At the r2SCAN meta-GGA level, a Zn atom (bonded to 5 O; 2.16 Å from the defect) at an O vacancy holding two H (charge +2; as one H on metal and a hydroxyl; the missing O was bonded to 1 Ga and 3 Zn; nearest metals Zn at 1.7 Å, Zn at 2.0 Å, Zn at 2.9 Å, Ga at 3.0 Å and Zn at 3.1 Å) in a-Ga-Zn-O (cation ratio Ga:Zn = 1:2) (remark: such values missed their lab check; a learned potential made the glass; includes a lasting rearrangement of the glass) shows a QCC C_Q for Zn-67 of 17.4 MHz and a quadrupolar asymmetry of 0.38. According to LAK on r2SCAN geometries, a Zn atom (bonded to 5 O and 1 H; to 6 O without the defect; 1.72 Å from the defect) at interstitial H (charge -1; as H on metal; nearest metals Zn at 1.7 Å, Zn at 1.7 Å, Zn at 2.6 Å, Zn at 2.7 Å and Zn at 2.9 Å) in a-In-Zn-O (cation ratio In:Zn = 1:2) (remark: such values missed their lab check; a learned potential made the glass; usually not the lowest form at this charge; includes a lasting rearrangement of the glass) has a QCC C_Q for Zn-67 of -23.3 MHz.